Compound	Symmetry	System	Method	Result
Fe3Co2Pd	P4/mmm	-	revTPSS	calculated band gap 0.0 eV
ordered Hf0.5Zr0.5Se2	P-3m1, no. 164	sheared by +2.4% between the [1-100] and [11-20] axes	PBE0@PBE	calculated smallest direct gap 2.545 eV
ZrTi3S8	C222	-0.5% biaxial strain in the (001) plane	MACE-MPA-0 (machine-learned potential)	volume 21 Å³/atom
Ga2Co3Fe3C	P4mm, no. 99	at 1.5 GPa	GGA-PBE	change in volume -0.826 %